Q: What does HSE give for ordered Sr0.5Ca0.5TiO3 (space group I-42m)?
A: The computed electronic band gap is 3.60 eV.

Task: estimate the PET-OMat-S (machine-learned potential) result for MoGeSi (space group I4mm).
Answer: formation energy from the elements -0.27 eV atom⁻¹

Task: estimate the GGA-PBEsol result for a neutral Si vacancy (site 3 of 6) in GeSi3 (space group R3m) (32-atom cell, Si-rich) (remark: doubtful: the cell, or its vacuum, may be too small for this result).
Answer: E_form 2.83 eV

Task: estimate the PBE+D3(BJ) result for Au substituting for Zn in smithsonite (ZnCO3) (space group R-3c) (1 in 6).
Answer: net μ_spin per cell 1 μ_B and max. atomic spin moment m_s 0.498 μ_B

Q: What does MACE-MPA-0 (machine-learned potential) give for Ti2CuAl (space group Cmmm)?
A: The formation energy from the elements is -0.22 eV atom⁻¹.

Q: What does GGA-PBE give for a Cu atom occupying a Ni lattice site (site 2 of 4) in MnFe2Ni9 (space group P2/m) (1 out of 18)?
A: The a is 5.027 Å, the lattice constant b is 3.566 Å, the lattice parameter c is 7.961 Å, the mean dopant-site bond length (CN = 12) is 2.532 Å and the change in average atomic volume is 0.435 %.

Q: What does GGA-PBE give for the (010) surface of TiSi (space group Cmmm) (10.3 Å film)?
A: The N(E) within ~0.2 eV of E_F is 0.712 states/eV per atom.

Task: estimate the GGA-PBEsol result for a neutral Ga vacancy in ordered In0.5Ga0.5P0.5As0.5 (space group R3m) (28-atom supercell, referenced to the pure elements) (remark: doubtful: it includes the strain energy of another functional's geometry).
Answer: E_form 3.82 eV

Q: What does MACE-MPA-0+D3(BJ) (machine-learned potential) give for MgZn3S3Se (space group Amm2)?
A: The atomic volume is 21.0 Å3/atom.

Q: What does PET-OMat-S (machine-learned potential) give for perovskite barium zirconium sulfide (space group Pnma)?
A: The atomic volume is 25.4 Å3/atom.

Task: estimate the r²SCAN result for delta-MgB2H8.
Answer: atomic volume 8.5 Å3/atom

Q: What does PET-OMat-S (machine-learned potential) give for the (100) surface of ordered GaP0.4As0.4Sb0.2 (space group I-4m2) (slab thickness = 4.0 Å)?
A: The surface energy σ is 0.45 J m⁻².

Q: What does HSE06@PBE give for B3N2P (space group Cm)?
A: The computed maximum gap around the Fermi energy is 2.009 eV and the computed HOMO-LUMO energy gap ΔE_HL is 2.009 eV.

Q: What does r²SCAN give for the (100) surface of SnBi (space group I-4m2) (12.4 Å film) (remark: doubtful: it includes the strain energy of another functional's geometry)?
A: The surface energy σ is 0.25 J m⁻².

Q: What does r²SCAN give for a (010) film of Cu2Al3 (about 9 Å thick ({331} on the underlying cubic axes), with Mg for the outermost Al)?
A: The N(E) within ~0.2 eV of E_F is 0.389 states/eV per atom.

Task: estimate the LDA result for the (010) surface of Ga2AlP3 (space group Imm2) (slab thickness = 11.7 Å).
Answer: E_vac − E_CBM 4.54 eV

Task: estimate the GGA-PBE result for the (100) surface of argutite (germanium dioxide) (slab thickness = 6.7 Å).
Answer: avg. NN distance r_NN 1.872 Å, film thickness t from the outermost nuclear positions 6.448 Å and min. internuclear distance 1.845 Å

Q: What does optB86b-vdW give for a two-dimensional (2D) nanosheet of ordered AlTe0.5Se0.25S0.25 (remark: doubtful)?
A: The VBM depth below vacuum is 5.31 eV.

Q: What does PBE+D3(BJ) give for a two-dimensional (2D) nanosheet of I-copper tungsten sulfide (2L)?
A: The electron effective mass is 0.77 m_0.

Q: What does GGA-PBEsol give for neutral H in an interstitial position in ordered Mg0.25Cd0.25Zn0.5O (space group Pm) (32-atom supercell)?
A: The maximum host-atom displacement Δr_max is 1.059 Å.

Q: What does GGA-PBEsol give for the (110) surface of molybdenum monocarbide (MoC) (space group F-43m) (slab thickness = 11.5 Å)?
A: The work function φ is 4.93 eV.
Experimentally, MoC (phase not stated) has a work function of 3.8 eV.

Q: What does GGA-PBE give for the (010) surface of molybdenum digermanide (MoGe2) (space group Pnma) (slab thickness = 3.5 Å)?
A: The N(E) within ~0.2 eV of E_F is 0.696 states/eV per atom.

Task: estimate the HSE06@PBE result for the (110) surface of lithium metasilicate (Li2SiO3) (space group Cmc2_1) (slab thickness = 4.7 Å).
Answer: computed minimum direct band gap 5.442 eV

Task: estimate the GGA-PBE result for neutral Cu in an interstitial position in Ga4P3N (space group P-43m) (32-atom supercell).
Answer: N(E) within ~0.4 eV of E_F 0.085 states/eV per atom